Calculations on anatase-phase TiO2 in which 1 La and 1 V replace Ti atoms in a cell of 8 formula units (space group P1, fully optimized lattice, most stable atomic arrangement found, axes referred to ideal anatase with a ≤ b) with PBEsol (remark: not checked against measurements; functionals give different space groups; the cell is polar, so this may be a frozen ferroelectric's response; includes local shifts around the defects) yield an ionic polarization from formal charges of 8.3 μC/cm².

With PBEsol, we obtain for SrTiO3 with the perovskite structure ((110) film at +1% biaxial strain, space group Cc, pseudocubic axes a ≤ b) (remark: not checked against measurements; the cell is polar, so this may be a frozen ferroelectric's response; omits the quantum motion that keeps real SrTiO3 non-polar) an ionic polarization from formal charges of 17.7 μC/cm².

With LDA, we obtain for a periodic (111) heterostructure of alternating SrTiO3 and CaHfO3 perovskite layers (3 and 1 cation planes in turn, stress-free, space group R3, pseudocubic axes a ≤ b ≤ c) (remark: not checked against measurements; the cell is polar, so this may be a frozen ferroelectric's response; omits the quantum motion that keeps real SrTiO3 non-polar) an ionic polarization from formal charges of 20.0 μC/cm².

With r²SCAN+rVV10, we obtain for (Lu, Ta) co-doped rutile TiO2 with 1 Lu and 1 Ta on Ti sites in 8 formula units (lowest-energy arrangement identified, zero stress, space group Cm (No. 8), axes of the ideal rutile cell with a ≤ b) (remark: not checked against measurements; the cell is polar, so this may be a frozen ferroelectric's response; undoped rutile TiO2 comes out much too soft; includes local shifts around the defects) an ionic polarization from formal charges of 3.4 μC/cm².

Calculations on anatase-phase TiO2 in which 1 Be and 2 Ta replace Ti atoms in a cell of 16 formula units (space group P1, fully optimized lattice, most stable atomic arrangement found, axes referred to ideal anatase with a ≤ b) with PBEsol (remark: not checked against measurements; the cell is polar, so this may be a frozen ferroelectric's response; includes local shifts around the defects) yield an ionic polarization from formal charges of 6.0 μC/cm².

Calculations on perovskite SrTiO3 with 2 Ba for Sr in 8 formula units (one quasi-random cell, stress-free, space group Cm, pseudocubic axes a ≤ b ≤ c) with PBEsol (remark: not checked against measurements; the cell is polar, so this may be a frozen ferroelectric's response; omits the quantum motion that keeps real SrTiO3 non-polar; includes local shifts around the defects) yield an ionic polarization from formal charges of 16.2 μC/cm².

Calculations on rutile-type TiO2 with 1 Zr substituted for Ti per 8 formula units (film with +2% biaxial strain in the (001) plane, P1 symmetry, ideal rutile frame with a ≤ b) with PBEsol (remark: not checked against measurements; functionals disagree on how polar it is; the cell is polar, so this may be a frozen ferroelectric's response; undoped rutile TiO2 comes out much too soft; includes local shifts around the defects) yield an ionic polarization from formal charges of 6.2 μC/cm².

With PBEsol, we obtain for BaTiO3 with the perovskite structure ((001)-oriented film under +2% biaxial strain, Amm2 phase, pseudocubic axes with a ≤ b) (remark: not checked against measurements; the cell is polar, so this may be a frozen ferroelectric's response) an ionic polarization from formal charges of 28.6 μC/cm².

Calculations on the 4-formula-unit SrTiO3 perovskite supercell with 1 Hf substituted for Ti (film orientation: (110), biaxial strain: +2%, SG: P1, axes: pseudocubic, a ≤ b) with LDA (remark: not checked against measurements; for one orientation of the dopants; the cell is polar, so this may be a frozen ferroelectric's response; omits the quantum motion that keeps real SrTiO3 non-polar; includes local shifts around the defects) yield an ionic polarization from formal charges of 13.7 μC/cm².

With r²SCAN+rVV10, we obtain for rutile TiO2 with 2 Al for Ti and 1 O vacancy in 8 formula units (lowest arrangement found, (110) film at +2% biaxial strain, space group Cm, the ideal rutile cell's axes a ≤ b) (remark: not checked against measurements; the cell is polar, so this may be a frozen ferroelectric's response; undoped rutile TiO2 comes out much too soft; includes local shifts around the defects) an ionic polarization from formal charges of 14.5 μC/cm².

With PBEsol, we obtain for rutile TiO2 with 1 Te for Ti in 8 formula units (stress-free, space group Cm, the ideal rutile cell's axes a ≤ b) (remark: not checked against measurements; functionals disagree on whether it's polar; the cell is polar, so this may be a frozen ferroelectric's response; undoped rutile TiO2 comes out much too soft; includes local shifts around the defects) an ionic polarization from formal charges of 1.6 μC/cm².

With r²SCAN+rVV10, we obtain for a periodic (110) heterostructure of alternating SrTiO3 and BaTiO3 perovskite layers (2 and 2 cation planes in turn, stress-free, space group Pc, pseudocubic axes a ≤ b) (remark: not checked against measurements; the cell is polar, so this may be a frozen ferroelectric's response; omits the quantum motion that keeps real SrTiO3 non-polar) an ionic polarization from formal charges of 18.6 μC/cm².

Calculations on a (100) superlattice of rutile TiO2 and SnO2 (2 and 2 cation planes in turn, stress-free, space group Pc, the ideal rutile cell's axes) with LDA (remark: not checked against measurements; the cell is polar, so this may be a frozen ferroelectric's response; undoped rutile TiO2 comes out much too soft) yield an ionic polarization from formal charges of 12.8 μC/cm².

With PBEsol, we obtain for the 8-formula-unit CaTiO3 perovskite supercell with 4 Sn substituted for Ti (single SQS, zero stress, space group P1, pseudocubic axes with a ≤ b ≤ c) (remark: not checked against measurements; the cell is polar, so this may be a frozen ferroelectric's response; includes local shifts around the defects) an ionic polarization from formal charges of 6.2 μC/cm².

With r²SCAN+rVV10, we obtain for perovskite SrTiO3 with 1 Ti vacancy and 2 O vacancies in 8 formula units (lowest arrangement found, stress-free, space group P1, pseudocubic axes a ≤ b ≤ c) (remark: not checked against measurements; the cell is polar, so this may be a frozen ferroelectric's response; omits the quantum motion that keeps real SrTiO3 non-polar; includes local shifts around the defects) an ionic polarization from formal charges of 12.5 μC/cm².

Calculations on r-TiO2 (rutile phase) ((100) film strained 25% of the way to the lattice of IrO2, space group P42/mnm, the ideal rutile cell's axes) with LDA (remark: not checked against measurements; functionals disagree on whether it's polar; undoped rutile TiO2 comes out much too soft) yield an ionic polarization from formal charges of 0.0 μC/cm².